{"formula": "gallium nitride", "case": "B–F complex (B_Ga–F_N), charge +1, spin 1/2, about C1 symmetry, nucleus: Ga with 3 N at 1.91 to 1.92 Å and 1 F at 1.97 Å, 3.33 Å from the atom with the most spin", "xc": "DD-PBE0 on HSE06 geometries", "remark": "this charge is never the stable one; the isotropic part lacks core polarization", "isotropic hyperfine parameter a(⁶⁹Ga) [MHz]": 99.1, "b(⁶⁹Ga) (axial hf term, A∥ = a + 2b) [MHz]": 9.71}